Calculated properties

Q: What does r²SCAN give for Ca2SrZn6 (space group P6/mmm)?
A: The number of electrons in occupied 3d states per Zn atom is 10 and the DOS-weighted average of E − E_F over occupied Zn 3d states is -7.33 eV.